Simulation summary

Task: estimate the RPBE//rev-vdW-DF2 result for the reaction N2H4* → 2 NH2* on Rh(111) precovered with 1.9 (Cp) per nm² (1.57 nm² cell) (remark: not checked against measurements).
Answer: reaction energy at infinite separation of the adsorbed species -1.09 eV

Task: estimate the rev-vdW-DF2 result for the decomposition of chemisorbed or physisorbed CHOH to surface-bound COH and H on Al/Ru-terminated RuAl(110) (remark: not checked against measurements).
Answer: reaction energy at infinite separation of the adsorbed species -0.70 eV

Q: What does r2SCAN+rVV10//rev-vdW-DF2 give for O<sub>2</sub>* splitting into 2 O* on Ir(111) precovered with 1.9 hfac per nm² (1.61 nm² cell, hfac: hexafluoroacetylacetonate) (remark: not checked against measurements)?
A: The reaction energy at infinite separation of the adsorbed species is -2.48 eV.

Q: What does rev-vdW-DF2 give for the reaction O2* → 2 O* on Ru(0001) precovered with 9.8 CO per nm² (1.02 nm² cell) (remark: not checked against measurements)?
A: The reaction energy at infinite separation of the adsorbed species is -3.24 eV.

Q: What does HSE06-D3(BJ)//r2SCAN+rVV10 give for the etch step (*Si)SiF3 + F(g) → *Si• + SiF4(g) (F• breaking the last Si-Si back bond; once the site has reacted with 2 F2) on F-terminated Si<sub>0.5</sub>Ge<sub>0.5</sub>(100)-(2×1) surface with one F per dimer atom (starting site geometry: one Si bound to F (1.56 Å), F (1.58 Å), F (1.59 Å) and Si (2.34 Å), cell area: 1.22 nm²) (remark: not checked against measurements; one random arrangement of the alloy)?
A: The ΔE (separated reactants → separated products) is -4.12 eV.

Task: estimate the rev-vdW-DF2 result for the surface reaction CH<sub>3</sub>CH(CH<sub>3</sub>)NC(CH<sub>3</sub>)N* → CH<sub>3</sub>CH(CH<sub>3</sub>)NCCH<sub>3</sub>* + N* over θ-CuAl<sub>2</sub>(101) (Al/Cu termination) (remark: not checked against measurements; the surface itself rearranges).
Answer: reaction energy at infinite separation of the adsorbed species -0.06 eV

Task: estimate the optB88-vdW//rev-vdW-DF2 result for the surface reaction cyclo[CH(CH<sub>2</sub>CH<sub>3</sub>)CH<sub>2</sub>CH<sub>2</sub>CH<sub>2</sub>CH<sub>2</sub>]* → cyclo[C(CH<sub>2</sub>CH<sub>3</sub>)CH<sub>2</sub>CH<sub>2</sub>CH<sub>2</sub>CH<sub>2</sub>]* + H* over the Al-terminated (100) plane of NiAl (remark: not checked against measurements).
Answer: reaction energy at infinite separation of the adsorbed species -0.40 eV